Relaxed structures from a DFT study of a Ge dangling bond (backed by three Ge) near the interface of HfO2 on Ge(001)

They can include metastable forms and reference structures, such as a clean host or a free molecule. Learned potentials proposed many of the starting structures, and made any amorphous part.

A reaction's end (Ge88H4Hf37O86), relaxed in r2SCAN:
215
Lattice="11.3521 0 0 0 11.3521 0 -0.0988 -0.4446 27.7928" pbc="T T T"
Ge 5.324 3.146 0.178
Ge 10.989 8.78 0.38
Ge 0.434 2.516 0.508
Ge 8.143 5.486 0.535
Ge 5.864 7.959 0.491
Ge 2.444 11.2 0.484
Ge 8.732 0.037 0.65
Ge 3.457 4.928 0.586
H 3.527 0.535 1.508
Ge 9.806 7.013 1.669
Ge 7.087 9.827 1.703
Ge 1.576 4.15 1.943
Ge 4.217 6.869 1.926
Ge 10.1 1.453 2.025
Ge 6.864 4.041 2.008
Ge 1.197 9.799 1.996
Ge 4.56 1.73 2.057
Ge -0.007 5.634 3.141
Ge 8.503 8.45 3.232
Ge 5.755 11.284 3.246
Ge 8.522 2.806 3.337
Ge 2.825 8.416 3.256
Ge 5.68 5.622 3.45
Ge 0.009 -0.038 3.487
Ge 2.852 2.759 3.489
Ge 7.166 1.3 4.734
Ge 9.951 4.264 4.7
Ge 1.392 7.001 4.67
Ge 4.261 9.895 4.667
Ge 4.266 4.205 4.848
Ge 7.115 7.079 4.759
Ge 9.895 9.83 4.756
Ge 1.464 1.34 4.88
Ge -0.003 8.41 6.125
Ge 5.667 8.485 6.142
Ge 8.524 -0.089 6.191
Ge 5.722 2.732 6.152
Ge -0.006 2.815 6.17
Ge 2.808 5.63 6.163
Ge 8.537 5.657 6.161
Ge 2.889 11.251 6.214
Ge 4.315 1.343 7.609
Ge 9.932 1.361 7.584
Ge 1.427 4.217 7.601
Ge 7.119 4.187 7.553
Ge 9.953 7.037 7.61
Ge 4.23 7.053 7.56
Ge 1.416 9.817 7.563
Ge 7.095 9.872 7.598
Ge 5.655 5.6 8.945
Ge 0.004 -0.094 8.964
Ge 5.707 -0.079 9.034
Ge 2.869 2.781 8.988
Ge 8.53 2.799 9.002
Ge 0.01 5.614 9.023
Ge 2.806 8.42 9.014
Ge 8.539 8.479 9.016
Ge 1.427 1.328 10.342
Ge 7.083 7.021 10.338
Ge 7.13 1.367 10.419
Ge 4.255 4.218 10.442
Ge 9.982 4.178 10.437
Ge 4.24 9.841 10.387
Ge 1.377 7.038 10.48
Ge 9.964 9.889 10.486
Ge 8.544 5.673 11.75
Ge 2.817 -0.076 11.76
Ge 0.049 2.687 11.82
Ge 5.696 2.765 11.822
Ge 5.64 8.386 11.762
Ge 8.59 0.031 11.883
Ge 2.752 5.575 11.878
Ge 0.009 8.468 11.975
Ge 7.299 4.092 13.131
Ge 7.062 9.913 13.071
Ge 4.175 1.371 13.173
Ge 4.203 6.977 13.235
Ge 1.335 4.146 13.312
Ge 1.491 9.931 13.339
Ge 10.058 1.348 13.418
Ge 9.905 7.001 13.357
Ge 5.904 5.633 14.293
Ge 5.515 -0.178 14.44
Ge 10.823 5.096 14.549
Ge 8.194 8.359 14.541
Ge 9.13 3.29 14.608
Ge 3.189 8.732 14.628
Ge 2.629 2.545 14.681
O 6.768 7.217 14.694
Ge 0.272 0.082 14.906
O 4.386 10 15.233
O 1.487 1.341 15.525
H 6.325 0.476 15.575
O 5.846 5.186 16.007
H 11.269 5.35 15.977
O 3.542 2.849 16.119
O 2.578 8.456 16.225
O 7.986 8.804 16.25
O 8.711 2.999 16.311
O 10.879 10.793 16.333
O 2.99 5.631 16.353
O 8.455 5.922 16.662
Hf 6.563 7.102 16.847
O -0.007 7.908 17.013
O 4.943 8.055 17.185
O 4.306 0.531 17.331
Hf 1.815 6.899 17.424
O 8.063 0.485 17.483
O 5.768 3.015 17.496
Hf 7.48 4.165 17.459
Hf 3.968 4.396 17.542
O 2.061 10.64 17.534
Hf 4 9.799 17.558
Hf 2.406 1.303 17.716
O 0.24 5.639 17.913
Hf 6.19 1.093 17.954
Hf 0.229 9.706 18.039
O 2.179 3.326 18.098
Hf 9.809 6.709 18.186
Hf 8.151 9.809 18.15
O 6.085 10.266 18.194
O 5.815 5.609 18.353
Hf 9.714 1.541 18.502
O 7.585 7.695 18.516
O 0.479 1.195 18.57
O 9.838 8.608 18.839
O 9.838 10.887 18.84
O 2.785 5.67 18.888
O 1.847 8.323 18.893
O 8.017 2.698 18.969
O 10.441 3.466 18.96
O 8.303 5.241 18.959
Hf 0.884 4.267 19.285
O 3.93 9.879 19.573
O 2.865 1.117 19.749
O 5.738 0.962 19.854
O 4.231 3.75 19.854
Hf 6.761 6.425 19.921
O 0.563 10.209 20.064
O 7.733 10.165 20.126
O 10.22 6.121 20.169
Hf 9.053 4.016 20.459
O 5.939 8.149 20.496
O 10.062 1.366 20.602
Hf 5.726 10.229 20.566
Hf 0.976 0.854 20.658
O 1.238 2.873 20.817
Hf 3.39 5.423 20.843
Hf 2.4 9.092 20.754
Hf 4.415 2.079 20.887
O 1.236 5.441 21.006
Hf 9.568 10.383 20.952
O 7.838 5.432 21.326
O 3.333 7.348 21.324
O 5.357 5.77 21.463
O 10.441 3.925 21.913
Hf 10.966 6.737 21.934
O 9.532 8.564 21.901
O 8.049 3.007 22.041
O 4.161 9.537 22.037
O 2.006 10.838 21.985
O 0.886 8.316 22.138
O 5.42 0.311 22.208
O 8.356 0.131 22.341
O 10.889 -0.141 22.369
Hf 5.158 7.75 22.389
O 3.207 1.746 22.471
O 5.333 3.145 22.487
O 3.039 4.389 22.533
Hf 1.01 3.892 22.618
Hf 9.651 1.835 22.737
O 6.741 9.202 22.709
Hf 6.767 4.49 22.753
Hf 3.639 -0.126 23.287
O 0.338 2.051 23.381
O 9.529 6.425 23.358
O 6.759 6.682 23.375
O 0.636 5.719 23.514
Hf 0.586 9.871 23.454
Hf 8.375 8.189 23.641
Hf 6.804 -0.197 23.717
Hf 3.859 3.197 23.975
O 4.584 7.456 24.312
O 2.422 9.881 24.305
O 9.528 3.387 24.431
O 10.318 9.057 24.439
O 9.23 0.973 24.604
O 4.994 10.404 24.603
O 6.664 1.622 24.696
O 1.87 3.69 24.658
O 7.363 4.518 24.724
O 4.863 4.718 24.805
O 3.097 1.387 24.912
O 7.954 9.87 24.883
O 0.27 -0.134 25.147
Hf 9.365 5.367 25.072
Hf 1.128 1.73 25.219
Hf 6.074 6.29 25.294
Hf 1.447 5.729 25.439
O 8.119 6.984 25.464
Hf 3.683 8.85 25.512
Hf 8.178 2.451 25.614
Hf 9.688 10.636 25.58
O 2.159 7.539 25.656
O 10.992 5.741 26.157
O 5.232 7.811 26.638
O 11.25 2.5 26.667
O 8.622 4.115 26.944
O 2.571 4.995 26.928
H 0.285 8.048 26.878
O 8.488 0.592 26.974
O 3.377 9.92 27.215
O 1.59 0.876 27.615
O 6.693 6.056 27.606
O 9.834 9.772 27.576

A reaction's end (Ge88H4Hf37O86), relaxed in r2SCAN:
215
Lattice="11.3521 0 0 0 11.3521 0 -0.0988 -0.4446 27.7928" pbc="T T T"
Ge 5.347 3.151 0.181
Ge 8.423 5.832 0.308
Ge 11.157 8.944 0.385
Ge 0.451 2.502 0.493
Ge 5.862 7.978 0.518
Ge 2.797 0.118 0.606
Ge 3.474 4.929 0.588
Ge 8.744 0.061 0.651
H 7.973 4.895 1.594
Ge 9.984 7.186 1.695
Ge 7.092 9.84 1.695
Ge 4.36 1.52 1.865
Ge 1.58 4.139 1.926
Ge 4.211 6.868 1.939
Ge 10.113 1.455 2.038
Ge 1.382 9.983 1.952
Ge 6.721 3.896 2.11
Ge 0.005 5.608 3.141
Ge 2.801 8.425 3.247
Ge 8.5 8.468 3.23
Ge 5.676 11.262 3.183
Ge 2.852 2.694 3.423
Ge 8.498 2.741 3.38
Ge 0.027 -0.052 3.482
Ge 5.646 5.61 3.481
Ge 7.098 1.238 4.72
Ge 9.925 4.25 4.695
Ge 1.386 6.995 4.665
Ge 4.254 9.864 4.664
Ge 4.228 4.146 4.828
Ge 7.123 7.06 4.752
Ge 9.903 9.828 4.752
Ge 1.451 1.345 4.874
Ge 5.697 2.703 6.147
Ge 2.786 5.593 6.147
Ge -0.015 8.393 6.124
Ge 5.664 8.466 6.136
Ge -0.018 2.808 6.167
Ge 8.529 5.641 6.167
Ge 2.876 11.238 6.199
Ge 8.494 11.233 6.178
Ge 7.1 4.163 7.544
Ge 4.219 7.021 7.54
Ge 4.295 1.32 7.61
Ge 9.906 1.345 7.564
Ge 1.407 4.203 7.607
Ge 9.943 7.022 7.614
Ge 1.407 9.804 7.554
Ge 7.085 9.844 7.604
Ge 5.639 5.577 8.939
Ge -0.017 -0.111 8.95
Ge 5.693 -0.099 9.033
Ge 2.851 2.761 8.988
Ge 8.514 2.78 8.995
Ge -0.005 5.599 9.03
Ge 2.797 8.397 8.997
Ge 8.526 8.457 9.024
Ge 1.405 1.309 10.337
Ge 7.066 6.997 10.338
Ge 7.116 1.349 10.418
Ge 4.241 4.199 10.441
Ge 9.964 4.159 10.436
Ge 4.226 9.818 10.381
Ge 1.368 7.024 10.478
Ge 9.953 9.874 10.485
Ge 2.8 -0.096 11.753
Ge 0.031 2.669 11.819
Ge 5.683 2.747 11.824
Ge 8.526 5.649 11.754
Ge 5.623 8.365 11.761
Ge 8.576 0.015 11.883
Ge 2.74 5.559 11.876
Ge -0.001 8.452 11.974
Ge 7.283 4.073 13.143
Ge 7.047 9.893 13.068
Ge 4.16 1.35 13.169
Ge 4.188 6.96 13.24
Ge 1.322 4.129 13.308
Ge 1.481 9.914 13.34
Ge 10.043 1.333 13.422
Ge 9.892 6.983 13.354
Ge 5.888 5.617 14.303
Ge 5.502 -0.197 14.438
Ge 10.814 5.081 14.549
Ge 8.179 8.34 14.541
Ge 9.12 3.275 14.619
Ge 3.178 8.718 14.634
Ge 2.619 2.531 14.681
O 6.751 7.202 14.701
Ge 0.262 0.067 14.902
O 4.378 9.982 15.238
O 1.475 1.328 15.524
H 6.315 0.461 15.569
O 5.832 5.176 16.018
H 11.263 5.337 15.975
O 3.521 2.838 16.127
O 2.564 8.448 16.231
O 7.973 8.791 16.249
O 8.712 2.99 16.328
O 10.871 10.78 16.331
O 2.979 5.624 16.367
O 8.44 5.911 16.67
Hf 6.548 7.094 16.856
O -0.015 7.9 17.019
O 4.926 8.04 17.198
O 4.294 0.523 17.33
Hf 1.804 6.893 17.436
O 8.051 0.481 17.477
O 5.756 3.007 17.503
Hf 7.469 4.159 17.468
O 2.053 10.634 17.541
Hf 3.954 4.388 17.555
Hf 3.991 9.791 17.567
Hf 2.394 1.299 17.709
O 0.228 5.635 17.927
Hf 6.177 1.081 17.954
Hf 0.219 9.7 18.039
O 2.165 3.321 18.109
Hf 8.141 9.804 18.144
Hf 9.795 6.704 18.192
O 6.077 10.258 18.184
O 5.803 5.601 18.365
Hf 9.704 1.541 18.49
O 7.575 7.686 18.522
O 0.469 1.195 18.567
O 9.827 8.606 18.836
O 9.831 10.886 18.826
O 2.769 5.665 18.904
O 1.84 8.32 18.902
O 8.005 2.688 18.977
O 10.429 3.463 18.97
O 8.291 5.231 18.97
Hf 0.872 4.262 19.298
O 3.93 9.875 19.583
O 2.854 1.111 19.746
O 5.728 0.95 19.854
O 4.218 3.749 19.86
Hf 6.749 6.418 19.932
O 0.549 10.205 20.067
O 7.727 10.166 20.119
O 10.203 6.131 20.177
Hf 9.028 3.994 20.47
O 5.935 8.144 20.509
O 10.051 1.356 20.592
Hf 5.729 10.224 20.583
Hf 0.968 0.85 20.654
O 1.235 2.868 20.829
Hf 2.397 9.094 20.759
Hf 4.403 2.069 20.881
Hf 3.38 5.423 20.858
Hf 9.563 10.397 20.941
O 1.217 5.442 21.029
O 7.812 5.406 21.335
O 3.322 7.349 21.337
O 5.341 5.773 21.486
O 10.43 3.887 21.911
Hf 10.969 6.747 21.921
O 9.528 8.586 21.896
O 4.155 9.537 22.048
O 2.002 10.839 21.988
O 8.036 2.993 22.062
O 5.419 0.312 22.216
O 0.887 8.318 22.151
O 8.351 0.127 22.335
O 10.888 -0.128 22.365
Hf 5.148 7.755 22.406
O 3.203 1.746 22.477
O 5.319 3.135 22.466
O 3.019 4.395 22.548
Hf 0.997 3.876 22.636
Hf 9.659 1.828 22.738
O 6.738 9.219 22.702
Hf 6.742 4.478 22.772
Hf 3.641 -0.126 23.298
O 9.501 6.449 23.304
O 0.346 2.044 23.404
O 6.772 6.701 23.384
Hf 0.586 9.886 23.459
O 0.555 5.683 23.553
Hf 8.377 8.211 23.623
Hf 6.811 -0.176 23.724
Hf 3.861 3.188 23.967
O 4.606 7.488 24.337
O 2.42 9.892 24.324
O 9.561 3.369 24.425
O 10.31 9.067 24.433
O 9.18 0.97 24.594
O 4.999 10.416 24.615
O 6.648 1.654 24.694
O 1.879 3.687 24.674
O 7.414 4.51 24.721
O 4.929 4.724 24.72
O 3.118 1.39 24.919
O 7.942 9.865 24.89
Hf 9.439 5.357 24.988
O 0.249 -0.122 25.133
Hf 1.143 1.721 25.25
Hf 6.095 6.303 25.287
Hf 1.452 5.732 25.456
O 8.154 6.941 25.482
Hf 8.17 2.479 25.603
Hf 3.686 8.883 25.557
Hf 9.678 10.648 25.579
O 2.176 7.536 25.653
O 10.997 5.755 26.178
O 11.227 2.495 26.662
O 5.238 7.788 26.657
O 8.684 4.167 26.924
O 2.611 5 26.915
H 0.334 8.106 26.85
O 8.476 0.609 26.973
O 3.408 9.944 27.25
O 1.594 0.884 27.582
O 9.868 9.817 27.575
O 6.715 6.054 27.661

A reaction's end (Ge88H4Hf37O86), relaxed in HSE06:
215
Lattice="11.3521 0 0 0 11.3521 0 -0.0988 -0.4446 27.7928" pbc="T T T"
Ge 5.303 3.151 0.178
Ge 10.988 8.771 0.395
Ge 0.444 2.5 0.527
Ge 8.134 5.485 0.539
Ge 5.866 7.961 0.493
Ge 2.453 11.189 0.505
Ge 3.441 4.933 0.598
Ge 8.745 0.017 0.652
H 3.536 0.488 1.551
Ge 9.801 7.004 1.679
Ge 7.09 9.824 1.71
Ge 4.222 6.867 1.933
Ge 10.101 1.441 2.034
Ge 6.854 4.037 2.01
Ge 1.571 4.143 1.958
Ge 1.196 9.79 2.009
Ge 4.553 1.729 2.059
Ge -0.01 5.631 3.146
Ge 8.502 8.445 3.24
Ge 5.758 11.284 3.247
Ge 8.519 2.802 3.334
Ge 2.825 8.408 3.261
Ge 0.01 -0.045 3.498
Ge 2.849 2.753 3.498
Ge 5.68 5.618 3.455
Ge 7.168 1.298 4.734
Ge 9.949 4.259 4.699
Ge 1.392 6.994 4.673
Ge 4.261 9.891 4.664
Ge 7.115 7.074 4.764
Ge 9.893 9.824 4.762
Ge 1.463 1.333 4.889
Ge 4.268 4.199 4.851
Ge -0.002 8.404 6.126
Ge 5.665 8.483 6.141
Ge 8.525 -0.091 6.191
Ge 5.724 2.727 6.152
Ge -0.009 2.813 6.17
Ge 2.807 5.624 6.163
Ge 8.539 5.652 6.163
Ge 2.893 11.244 6.217
Ge 4.317 1.34 7.609
Ge 9.931 1.359 7.584
Ge 1.426 4.212 7.599
Ge 7.119 4.183 7.553
Ge 9.955 7.033 7.611
Ge 4.228 7.051 7.558
Ge 1.417 9.811 7.563
Ge 7.093 9.87 7.595
Ge 5.654 5.598 8.938
Ge 0.004 -0.098 8.96
Ge 5.707 -0.083 9.034
Ge 2.867 2.777 8.984
Ge 8.531 2.798 9.001
Ge 0.014 5.61 9.023
Ge 2.807 8.416 9.014
Ge 8.539 8.48 9.009
Ge 1.428 1.324 10.338
Ge 7.082 7.024 10.324
Ge 7.131 1.363 10.416
Ge 4.25 4.219 10.434
Ge 9.985 4.176 10.434
Ge 4.24 9.839 10.388
Ge 1.38 7.035 10.481
Ge 9.965 9.887 10.48
Ge 8.55 5.684 11.73
Ge 2.816 -0.078 11.759
Ge 0.048 2.681 11.815
Ge 5.688 2.764 11.806
Ge 5.642 8.383 11.757
Ge 8.593 0.031 11.878
Ge 2.757 5.573 11.88
Ge 0.011 8.469 11.967
Ge 7.295 4.101 13.09
Ge 7.063 9.912 13.062
Ge 4.173 1.376 13.167
Ge 4.211 6.978 13.236
Ge 1.336 4.139 13.305
Ge 9.904 7.008 13.344
Ge 1.488 9.927 13.337
Ge 10.058 1.346 13.415
Ge 5.925 5.64 14.284
Ge 5.512 -0.18 14.427
Ge 10.812 5.09 14.525
Ge 8.2 8.366 14.537
Ge 9.105 3.296 14.569
Ge 3.189 8.73 14.628
Ge 2.622 2.538 14.683
O 6.787 7.218 14.68
Ge 0.272 0.077 14.906
O 4.372 10.011 15.208
O 1.482 1.334 15.511
H 6.328 0.467 15.56
O 5.881 5.189 15.989
H 11.256 5.336 15.955
O 3.519 2.842 16.124
O 2.593 8.445 16.225
O 7.995 8.81 16.24
O 8.644 3.024 16.251
O 10.895 10.769 16.326
O 3.003 5.624 16.365
O 8.467 5.936 16.665
Hf 6.578 7.108 16.835
O 0.015 7.889 17.003
O 4.973 8.086 17.146
O 4.314 0.538 17.334
Hf 7.468 4.174 17.45
Hf 1.817 6.89 17.423
O 8.075 0.487 17.504
O 5.759 3.021 17.502
Hf 4.015 9.81 17.543
O 2.072 10.638 17.526
Hf 3.957 4.382 17.556
Hf 2.405 1.295 17.72
O 0.244 5.623 17.909
Hf 6.198 1.1 17.964
Hf 0.239 9.689 18.038
O 2.181 3.316 18.11
Hf 9.819 6.694 18.171
Hf 8.159 9.806 18.158
O 6.089 10.284 18.202
O 5.818 5.621 18.337
Hf 9.715 1.53 18.54
O 7.573 7.707 18.514
O 0.476 1.197 18.575
O 9.838 8.6 18.782
O 2.776 5.659 18.895
O 1.838 8.309 18.893
O 9.841 10.875 18.874
O 8.016 2.709 18.956
O 10.435 3.462 18.967
O 8.297 5.25 18.953
Hf 0.882 4.258 19.288
O 3.931 9.862 19.556
O 2.864 1.116 19.752
O 5.729 0.971 19.856
O 4.229 3.756 19.863
Hf 6.757 6.434 19.911
O 0.602 10.212 20.047
O 7.725 10.172 20.131
O 10.219 6.118 20.172
Hf 9.049 4.035 20.456
O 5.946 8.157 20.508
O 10.049 1.366 20.614
Hf 5.715 10.235 20.551
Hf 0.98 0.845 20.657
Hf 2.401 9.093 20.744
O 1.231 2.867 20.823
Hf 3.385 5.428 20.848
Hf 4.412 2.085 20.895
O 1.23 5.433 21.008
Hf 9.537 10.416 20.988
O 7.825 5.441 21.317
O 3.332 7.35 21.333
O 5.353 5.78 21.456
O 10.435 3.918 21.915
Hf 10.965 6.744 21.934
O 9.533 8.585 21.91
O 8.048 3.028 22.037
O 4.167 9.545 22.022
O 2.008 10.835 21.987
O 0.884 8.322 22.129
O 5.418 0.311 22.209
O 10.904 -0.128 22.362
O 8.357 0.152 22.365
Hf 5.158 7.756 22.388
O 3.21 1.744 22.475
O 5.33 3.15 22.493
O 3.034 4.385 22.528
Hf 1.005 3.9 22.615
Hf 6.761 4.504 22.749
O 6.746 9.203 22.729
Hf 9.649 1.863 22.75
Hf 3.638 -0.129 23.284
O 0.332 2.07 23.391
O 9.529 6.438 23.36
O 6.752 6.685 23.371
Hf 0.591 9.875 23.447
O 0.635 5.725 23.511
Hf 8.378 8.198 23.648
Hf 6.788 -0.206 23.726
Hf 3.852 3.204 23.973
O 4.592 7.471 24.317
O 2.428 9.872 24.297
O 9.512 3.397 24.436
O 10.325 9.07 24.438
O 9.272 0.991 24.625
O 4.988 10.413 24.605
O 6.695 1.607 24.716
O 1.867 3.7 24.657
O 7.355 4.539 24.719
O 4.859 4.724 24.799
O 3.091 1.401 24.91
O 7.969 9.887 24.884
O 0.287 -0.135 25.145
Hf 9.348 5.375 25.071
Hf 1.123 1.737 25.216
Hf 6.07 6.295 25.288
Hf 1.439 5.729 25.446
O 8.109 6.998 25.456
Hf 3.675 8.846 25.521
Hf 8.196 2.438 25.631
Hf 9.703 10.642 25.583
O 2.164 7.533 25.662
O 10.98 5.745 26.145
O 5.229 7.809 26.648
O -0.086 2.48 26.688
O 8.61 4.121 26.946
O 2.543 4.997 26.947
H 0.294 8.027 26.903
O 8.499 0.578 26.986
O 3.369 9.919 27.22
O 6.705 6.071 27.619
O 9.842 9.759 27.582
O 1.597 0.863 27.662
